First-principles data

Crystal & Symmetry & Theory & Result \\
\hline
PdNiCuIn & Pmmm & HSE06 hybrid DFT & calculated electronic band gap 0.00 eV \\
rhombohedral aluminium carbide & R-3m, rhombohedral & HSE06 hybrid DFT & calculated lowest direct band-gap energy E_dir 2.936 eV; hole effective mass (harmonic mean over directions) 0.713 m₀ \\